First-principles data

- Cs2Li2ThSe4 (space group C2/m, #12), V_Se^{0} (3-fold site), 27-atom cell, from the pure elements: MS1 (remark: doubtful: it includes the strain energy of another functional's geometry) formation enthalpy 4.79 eV
- Zr2PdAl3 (space group P63/mmc), (10-10) surface, 4.6 Å film: r²SCAN calculated E_gap 0.00 eV
- Mg2VO3 (space group Immm, #71), N_O (site 2 of 2), 1 in 18: PBEsol (remark: doubtful: this method may have relaxed the cell to another structure than the given one) calculated maximum bandgap in the neighbourhood of the Fermi energy 1.145 eV, calculated occupied-unoccupied gap 0.000 eV
- stannite-type silver zinc tin sulfide, I_S, 1 in 16: r²SCAN unit cell dimension a 5.544 Å, lattice parameter c 12.28 Å, ⟨d⟩ from the doped site to its 4 NNs 2.907 Å, ΔV/V (per-atom volumes) 2.856 %
- Ag2Hg7P8Br6 (space group C2/m, #12): HSE06 calculated maximum bandgap in the neighbourhood of the Fermi energy 1.598 eV, calculated occupied-unoccupied gap 1.598 eV
- Rb4Mg2IClBr6 (space group C2/m, #12): r²SCAN (remark: doubtful) harmonic mean of the directional hole effective masses 0.993 m_e
- ZrTaW2C4(1 0 0) surface (space group P2_1/m, #11), 11.9 Å film: r²SCAN density of states within about 0.2 eV of the Fermi energy 0.423 states/eV per atom
- TiNi4P2 (space group P4_2/mnm, #136): PBEsol lowest ω_opt(Γ) (< 0 if imaginary) 115.5 cm⁻¹
- Mg3Ir2PdIn3(10-10) surface (space group P-62m, #189), 19.9 Å film: r²SCAN+SOC E_vac − E_F 4.16 eV
- tin sesquiselenide (Sn2Se3) (space group R-3m, #166), V_Sn^{0}, 35-atom cell: LDA density of states within about 0.4 eV of the Fermi energy 0.350 states/eV per atom
- Cs4RbCuSb2 (space group R-3m, #166): TPSS (remark: doubtful: it includes the strain energy of another functional's geometry) mixing energy relative to Cs5CuSb2 and Rb5CuSb2 in the R-3m structure 13.34 meV atom⁻¹
- HfZrSn2S8 (space group I-4m2, #119): PET-MAD-S 1.6 (machine-learned potential) (remark: without LO-TO splitting) highest phonon wavenumber at q = 0 (without LO–TO splitting) 427 cm⁻¹
- SnGeS3 (space group P2_1/c, #14), 2D slab, 1 layer: sX-LDA electron affinity χ 3.79 eV
- Sc4RhInGa2(10-10) surface (space group R-3m, #166), 5.5 Å film: r²SCAN average nearest-neighbor distance 2.749 Å, geometric slab thickness excluding atomic radii 4.405 Å, shortest interatomic distance d_min 2.506 Å
- SnGe7 (space group Imm2, #44), Ge_Sn^{0}, 32-atom cell, Ge-rich: HSE06 (remark: doubtful: it includes the strain energy of another functional's geometry) formation enthalpy 0.14 eV
- Fe3Co2Ni2 (space group R3m, #160): PET-OMat-S (machine-learned potential) C11 246.9 GPa, C12 130.6 GPa, C13 67.26 GPa, C33 260.7 GPa, C44 -83.76 GPa
- RbCuMnTe2 (space group Imm2), neutral Mn vacancy, 30-atom cell: r²SCAN average displacement of first-nearest-neighbor atoms away from the defect site -0.086 Å, maximum host-atom displacement 0.117 Å
- Pd2Ni, (001) thin film, about 12 Å thick ({110} on the underlying cubic axes), with Rh for the outermost Pd: r²SCAN E_vac − E_F 4.29 eV
- Pb4S2TeSe, 2D slab: LDA (remark: doubtful: it includes the strain energy of another functional's geometry) formation enthalpy -0.33 eV/atom
- orthorhombic lanthanum tantalate, Te_Ta, 25% Te: HSE06 calculated maximum bandgap in the neighbourhood of the Fermi energy 2.017 eV, calculated occupied-unoccupied gap 1.093 eV, net spin magnetisation per cell 1 μ_B, maximum local spin moment 0.181 μ_B
- GdPdSb2(1 0 1) surface (space group P4/nmm, #129), 8.0 Å film: PBEsol E_vac − E_F 4.44 eV
- Fe2AlSi (space group P4/mmm): HSE06 density of states within about 0.2 eV of the Fermi energy 0.258 states/eV per atom, mean Fermi speed 6.254 10⁵ m/s
- Zr3Ti3CoS2 (space group P-62m, #189): r²SCAN C33 244.7 GPa, C44 103.3 GPa, ν (Hill average) 0.262, aggregate compressional wave velocity V_P 6.504 km s⁻¹, transverse wave speed c_T in a polycrystalline solid 3.692 km s⁻¹, Debye characteristic temperature from elastic data 483.0 K
- Ti2VSi2 (space group P4/mbm, #127), Ge_Si, 1 in 12: PET-OMat-S (machine-learned potential) ΔE_sub 0.39 eV
- RhPt5In2 (space group Pbam, #55), Rh_In^{0}, 32-atom cell: HSE06 density of states within about 0.4 eV of the Fermi energy 0.673 states/eV per atom
- VRu3Ge2(1 0 1) surface (space group P4/mmm, #123), 8.5 Å film: PBEsol density of states within about 0.2 eV of the Fermi energy 0.750 states/eV per atom, maximum local spin moment 0.000 μ_B
- KAuBr3, (100) thin film, about 11 Å thick (on the ordered crystal's own axes): HISS E_vac − E_VBM 6.15 eV
- tetragonal scheelite bismuth vanadate(1 0 1) surface, 14.0 Å film: r²SCAN E_vac − E_VBM 6.29 eV
- Ni7Ge2Si(1 0 0) surface (space group I4/mmm, #139), 7.2 Å film: r²SCAN surface energy per unit area 1.60 J m⁻²
- Bi2Te2O (space group C2/m): r²SCAN+D3(BJ) G_Hill 14.79 GPa, Hill-averaged Young's modulus 38.85 GPa, ν (Hill average) 0.314
- WAl2 (space group Fmmm, #69): PBEsol density of states within about 0.4 eV of the Fermi energy 0.810 states/eV per atom
- TaRuO4 (space group I41md): PBEsol+DMFT largest screened d-shell local moment in the paramagnetic phase 0.809 μ_B, largest instantaneous d-shell magnetic moment 1.440 μ_B